DFT results

## PbCdSeTe [Amm2, no. 38], at p = 2 GPa
SevenNet-l3i5 (machine-learned potential) results
V/N: 29 A^3/atom

## scheelite SrWO4 [I41/a], -4.5% biaxial strain in the (001) plane
r²SCAN results
a-axis lattice constant: 5.201 angstrom
lattice parameter c: 12.45 angstrom
ρ_calc: 6.618 g cm⁻³
average distance from each atom to its closest neighbor: 1.906 angstrom
shortest W–neighbor distance in the first coordination shell: 1.788 angstrom
longest W–neighbour distance in the first coordination sphere: 1.788 angstrom
experimental value: unstrained SrWO4 (tetragonal, I41/a): a = 5.411, c = 11.924 Å, density 6.372 g/cm³ (X-ray)

## BaPbFeBiO6 [F-43m, no. 216]
GGA-PBEsol results
ρ_calc: 8.477 g cm⁻³
average distance from each atom to its closest neighbor: 2.119 angstrom
a-axis lattice constant: 8.206 angstrom
average nearest-neighbor distance at the 12-coordinate Pb site: 2.907 angstrom

## MnCoNi6 [R-3m, no. 166], at p = 8 GPa
GGA-PBEsol results
V/N: 10 A^3/atom